DFT results

[r2SCAN+D3(BJ)] HgMg4STe4 (space group R3m): computed smallest direct gap = 1.097 eV
[TASK] GaAl2P2As (space group P3m1), 0.5 GPa: computed smallest direct gap = 2.724 eV